AuFeOSe (space group Cmme, orthorhombic) by DFT-HSE06 -> magnetic moment 0.1 Bohr magnetons per atom